Relaxed structures from a DFT study of the gas-phase insertion WF6 + SiCl2 → W(SiCl2F)F5

They can include metastable forms and fragments. Learned potentials proposed many of the starting structures.

A free molecule (2 Cl, 6 F, 1 Si and 1 W atoms, singlet), relaxed in ωB97X-D3(BJ):
10
pbc="F F F"
W 0.824 0.022 0.764
F 2.088 1.146 1.521
F -0.344 1.391 1.242
F -0.05 -0.956 2.05
F 1.604 0.588 -0.828
F 1.542 -1.616 0.349
F -1.158 1.384 -1.618
Si -1.057 -0.057 -0.972
Cl -2.816 -0.506 -0.088
Cl -0.632 -1.397 -2.42
